Calculations on the Ca + Rh system (two neutral atoms in free space) (best candidate found for the electronic ground state) with scalar-relativistic r²SCAN yield a highest occupied orbital energy (0.6 Å apart) of -2.13 eV, a highest occupied orbital energy (0.7 Å apart) of -3.17 eV, a highest occupied orbital energy (0.8 Å apart) of -3.38 eV, a highest occupied orbital energy (0.9 Å apart) of -3.31 eV, a highest occupied orbital energy (1 Å apart) of -3.27 eV and a highest occupied orbital energy (1.1 Å apart) of -3.18 eV.

With scalar-relativistic r²SCAN, we obtain for an isolated pair of neutral Cr and Rb atoms (lowest electronic state found) a highest occupied orbital energy (0.25 Å apart) of -4.33 eV, a highest occupied orbital energy (0.3 Å apart) of -4.84 eV, a highest occupied orbital energy (0.35 Å apart) of -3.49 eV, a highest occupied orbital energy (0.4 Å apart) of -3.55 eV, a highest occupied orbital energy (0.45 Å apart) of -4.28 eV and a highest occupied orbital energy (0.5 Å apart) of -3.73 eV.

With scalar-relativistic r²SCAN, we obtain for an isolated pair of neutral He and Al atoms (lowest electronic state found) a highest occupied orbital energy (2 Å apart) of -3.29 eV, a highest occupied orbital energy (2.2 Å apart) of -3.28 eV, a highest occupied orbital energy (2.4 Å apart) of -3.28 eV, a highest occupied orbital energy (2.6 Å apart) of -3.29 eV and a highest occupied orbital energy (2.8 Å apart) of -3.30 eV.

With scalar-relativistic r²SCAN, we obtain for the He + Fe system (two neutral atoms in free space) (best candidate found for the electronic ground state) a highest occupied orbital energy (2 Å apart) of -4.07 eV, a highest occupied orbital energy (2.2 Å apart) of -4.15 eV, a highest occupied orbital energy (2.4 Å apart) of -4.24 eV, a highest occupied orbital energy (2.6 Å apart) of -4.31 eV, a highest occupied orbital energy (2.8 Å apart) of -4.37 eV and a highest occupied orbital energy (3 Å apart) of -4.41 eV.